| compound | symmetry | functional | average volume per atom [Å3/atom] |
|---|---|---|---|
| orthorhombic TaAg2 | Cmcm | r²SCAN+SOC | 17.2 |